First-principles data

HSE06+D3(BJ) gives trigonal ordered GaTe0.5Se0.5 (P-3m1) a conduction-band effective mass of 0.14 m0.
hybrid DFT (HSE06) predicts that orthorhombic Bi4Pb4Sr3BaS2 (Amm2) (cell parameters taken from BaSr3Ca4Bi4S2) has a theoretical bandgap of 0.17 eV.